hexagonal zirconium nickel phosphide (Zr2NiP2) [P6_3/mmc], (11-20) surface, slab thickness = 7.5 Å | r2SCAN meta-GGA | DOS near EF (about ±0.2 eV) 0.604 states/eV per atom
NbRh2Al3 intermetallic, thin (110)-oriented layer, approximately 8 Å thick, indexed in the ordered unit cell, with Ag on the outermost Al sites | BEEF-vdW | DOS near EF (about ±0.2 eV) 0.670 states/eV per atom
LaRhPdSbAs [P4/nmm] | r²SCAN+SOC | DOS near EF (about ±0.2 eV) 0.405 states/eV per atom
HfTi2V2N5 [I4/mmm], (110) surface, 8.5 Å film | r2SCAN meta-GGA | DOS near EF (about ±0.2 eV) 0.517 states/eV per atom
monoclinic Rb2IrO2F4 [C2/m] | DFT (PBEsol) | DOS near EF (about ±0.2 eV) 0.542 states/eV per atom | spin polarization near EF 98.45 % | Hill shear modulus 11.62 GPa | VRH Young's modulus 30.05 GPa | max. atomic spin moment ms 0.335 μB | polycrystalline Poisson's ratio ν (Hill average) 0.293
(100) tetragonal LaNiSiN surface [P4/nmm], slab thickness = 7.6 Å | optB86b-vdW | DOS near EF (about ±0.2 eV) 0.591 states/eV per atom
(100) tetragonal YRh2B2C surface [I4/mmm], slab thickness = 7.5 Å | DFT-LDA | DOS near EF (about ±0.2 eV) 0.359 states/eV per atom
PdCu2Sn2 [P-6m2], (11-20) surface, 8.8 Å film | r²SCAN+SOC (remark: doubtful) | DOS near EF (about ±0.2 eV) 0.466 states/eV per atom
hexagonal hafnium iridium aluminum silicide (Hf3IrAl3Si2) [P-62m] | r2SCAN meta-GGA | DOS near EF (about ±0.2 eV) 0.548 states/eV per atom
trigonal CoAu2CuSn4 intermetallic [P3m1], (11-20) surface, slab thickness = 10.3 Å | HSE06 hybrid DFT | DOS near EF (about ±0.2 eV) 0.464 states/eV per atom
TiIrO4 [Pmn21], (010) surface, 9.1 Å film | r2SCAN meta-GGA (remark: doubtful: the average over energy may be far from the value at the Fermi level itself, and can even change the other way) | DOS near EF (about ±0.2 eV) 0.398 states/eV per atom
Pd4Au5, (100) film, about 8 Å thick ({110} on the underlying cubic axes), with Ag for the outermost Au | DFT (PBEsol) | DOS near EF (about ±0.2 eV) 0.883 states/eV per atom
tetragonal PtNi3 intermetallic [I4/mmm], (100) surface, slab thickness = 7.2 Å | optB88-vdW | DOS near EF (about ±0.2 eV) 1.730 states/eV per atom | spin polarization near EF -70.16 % | max. atomic spin moment ms 0.723 μB
tetragonal VNi intermetallic [P4/nmm], (100) surface, slab thickness = 8.8 Å | r2SCAN meta-GGA | DOS near EF (about ±0.2 eV) 1.220 states/eV per atom
(11-20) hexagonal ordered Ba0.75Ca0.25 surface [P-6m2], slab thickness = 4.2 Å | DFT (PBEsol) (remark: doubtful: a label or description may not fit the structure that was computed) | DOS near EF (about ±0.2 eV) 1.940 states/eV per atom
tetragonal ytterbium nickel arsenide (YbNi4As2) [P4_2/mnm], (001) surface, slab thickness = 3.7 Å | DFT (PBEsol) | DOS near EF (about ±0.2 eV) 2.308 states/eV per atom